Computed values

ωB97M-V//ωB97X-D3(BJ) gives gaseous CH2ClI (name: chloroiodomethane) a I 5p share of the extra electron's orbital in the fragmented anion of 99 % and a root-mean-square radius of the extra electron's orbital in the fragmented anion of 1.6 Å.

ωB97M-V//ωB97X-D3(BJ) predicts that gaseous C2H5I (name: iodoethane) has a I 5p share of the extra electron's orbital in the fragmented anion of 99 % and a root-mean-square radius of the extra electron's orbital in the fragmented anion of 1.6 Å.